DFT results

| crystal | space group | functional | remark | result |
|---|---|---|---|---|
| intermetallic ZrWAl6 | #123 | EAM (force field) | doubtful: it relaxed to a cell whose proportions differ from the given one's by over 8% | GH 12.90 GPa; VRH-averaged elastic modulus E 36.82 GPa; stiffness matrix element C11 96.33 GPa; stiffness matrix element C12 86.24 GPa; stiffness matrix element C13 75.27 GPa; stiffness matrix element C33 93.59 GPa |
| CsCl-type YCu | - | DFT (LDA) | without LO-TO splitting | ω_max(Γ) 150 1/cm |